Crystal; Space group; Case; Theory; Remark; Result
Ga2N7Sc3Y2; R3m, no. 160; (0001) in-plane biaxial strain of -2.4%; HSE06; -; calculated smallest direct gap 1.836 eV
praseodymium oxysulphide (Pr2O2S); P-3m1, no. 164; -; WC; -; calculated bandgap 0.00 eV
MgNa2SnTe4; I-4; -; HSE06; doubtful: it relaxed to a cell whose proportions differ from the given one's by over 8%; electron effective mass m* 0.85 m_e
Ga2Rh2Sn; P-3m1, no. 164; -; PBEsol; -; minimum optical phonon frequency ω_min at the Γ point (imaginary modes negative) 94.17 1/cm
BiBr6Cs2In; Fm-3m, no. 225; (001) in-plane biaxial strain of -1%; evGW0@PBEsol; -; calculated bandgap 1.39 eV
PtSe6SnV; Cm, no. 8; spin-paired calculation; rVV10; -; atomic volume 23.6 Å3/atom
CuPbF6; P3; -; LDA; -; magnetic moment 0.00 Bohr magnetons per atom
TaW4; I4/m; -; PBEsol; -; formation energy per atom -0.08 eV atom⁻¹
BiF6Mo; R-3, no. 148; -; MGGAC; -; magnetic moment 0.38 Bohr magnetons per atom
AlNi12Si3; P4/mmm, no. 123; -; PBEsol; -; "single-crystal elastic constant C33 333.2 GPa; single-crystal elastic constant C44 146.5 GPa; Hill-averaged Poisson ratio 0.289; polycrystalline P-wave velocity 6.877 km s⁻¹; transverse elastic wave velocity in the polycrystal 3.744 km s⁻¹; Θ_D (elastic) 567.9 K"
Cd2SSe2Zn; Cmc21, no. 36; -; mBJ; -; hole effective mass m_h* harmonically averaged over directions 0.558 m_e
O12Sc6W; R-3, no. 148; uniaxial strain ε = -1% along [1-100]; HSE06; -; "calculated smallest direct gap 4.878 eV; elastic strain energy 0.716 meV/atom; tension-positive uniaxial stress -1.836 GPa"
tantalum(V) oxybromide (TaOBr3); Aem2, no. 39; -; PET-OMat-S+D3(BJ) (machine-learned potential); -; atomic volume 32.2 Å3/atom
PdY; Cmcm, no. 63; -; HSE06; -; "transverse elastic wave velocity in the polycrystal 1.970 km s⁻¹; Θ_D (elastic) 233.7 K"
Mg8O16Si3Ti; Pm, no. 6; -; HSE06+BSE; -; "binding energy of the first direct exciton 2.126 eV; reflectance (589 nm) 7.746 %; index of refraction n for 589 nm light 1.771"
Ni2Ge3Si; Aem2; at 6 GPa; r2SCAN; -; "cell length a 5.588 Å; lattice constant b 10.57 Å; c 5.583 Å; density 7.318 g cm⁻³; mean nearest-neighbour distance 2.407 Å; d_min(Ge–first shell) 2.406 Å"